Simulation summary

Task: estimate the r2SCAN meta-GGA result for Sc3InN2 (P63/mmc) (face: (0 0 1)).
Answer: surface energy γ of the (001) face with its energetically favored termination 1.03 J/m2 and Φ_(001) (most stable termination) 4.38 eV

Q: What does r2SCAN meta-GGA give for Zr2InN (P63/mmc) (face: (0 0 1))?
A: The surface energy γ of the (001) face with its energetically favored termination is 1.32 J/m2 and the Φ_(001) (most stable termination) is 4.01 eV.

Task: estimate the r2SCAN meta-GGA result for Al5La3O12 garnet.
Answer: surface energy γ of the (001) face with its energetically favored termination 1.205 J/m2

Q: What does r2SCAN meta-GGA give for Lu5Ge3 (P63/mcm) (face: (0 0 1))?
A: The surface energy γ of the (001) face with its energetically favored termination is 1.17 J/m2.

Q: What does r2SCAN meta-GGA give for B3 BeSe?
A: The surface energy γ of the (001) face with its energetically favored termination is 0.941 J/m2.

Task: estimate the r2SCAN meta-GGA result for SnPdSc (P-62c) (face: (0 0 1)).
Answer: surface energy γ of the (001) face with its energetically favored termination 1.08 J/m2

Q: What does r2SCAN meta-GGA give for Hf6C (P-31m) (face: (0 0 1))?
A: The surface energy γ of the (001) face with its energetically favored termination is 1.92 J/m2 and the Φ_(001) (most stable termination) is 4.44 eV.

Q: What does r2SCAN meta-GGA give for La3In5O12 (Ia-3d)?
A: The surface energy γ of the (001) face with its energetically favored termination is 1.07 J/m2.